Calculated properties

| formula | symmetry | case | method | Einstein frequency along the stiffest axis (all other atoms fixed) [cm⁻¹] | Einstein-oscillator wavenumber ν̃_E for one atom vibrating along its second-stiffest axis in an otherwise rigid lattice [cm⁻¹] | lowest principal Einstein frequency of the atom with the rest of the lattice held fixed [cm⁻¹] |
|---|---|---|---|---|---|---|
| diamond cubic silicon | Fd-3m | Sb_Si-C_i, charge 0, Cs symmetry, atom: the defect's C, with 3 Si as neighbours | r2SCAN | 926 | 779 | 205 |